First-principles data

Task: estimate the optB88-vdW result for a neutral vacancy on the tungsten sublattice in monoclinic WP2 (supercell size: 36 atoms).
Answer: density of electronic states g(E) within roughly 0.4 eV on either side of the Fermi level 0.307 states/eV per atom

Task: estimate the DFT (PBE) result for Sb substituting for Si (3-fold site) in Si2CGe (P3m1) (1 in 18).
Answer: density of electronic states g(E) within roughly 0.4 eV on either side of the Fermi level 0.159 states/eV per atom

Q: What does DFT (r2SCAN) give for Sr2HfRuO6 (C2/m, no. 12)?
A: The density of electronic states g(E) within roughly 0.4 eV on either side of the Fermi level is 0.256 states/eV per atom, the degree of spin polarisation around EF is -99.61 % and the largest local spin magnetic moment μ_spin is 1.451 Bohr magnetons.

Q: What does MS2 give for Al3InSb3N (R3m, no. 160)?
A: The density of electronic states g(E) within roughly 0.4 eV on either side of the Fermi level is 0.290 states/eV per atom.